{"formula": "monoclinic Al2Si2O7", "sg": "#15", "xc": "HSE06", "volume [Å³/atom]": 10.6}
{"formula": "double perovskite La2MgSnO6", "xc": "r2SCAN+rVV10", "shear modulus [GPa]": 80, "Young's modulus [GPa]": 204}
{"formula": "tetragonal Ba8Ag2SnTe5", "sg": "#139", "xc": "r2SCAN+rVV10", "volume [Å³/atom]": 42.9}
{"formula": "CsNaC8Bi4Se2", "sg": "C2/m", "xc": "r2SCAN+rVV10", "net magnetic moment [μB/atom]": 0.00}